Task: estimate the RPBE at r2SCAN's lattice result for Be on Ga's site next to a vacancy of As in zinc-blende GaAs (space group F-43m) (charge 0, Cs symmetry).
Answer: Be–As separation averaged over 3 neighbours of the defect's beryllium atom (64-site supercell, single-k-point sampling) 2.199 Å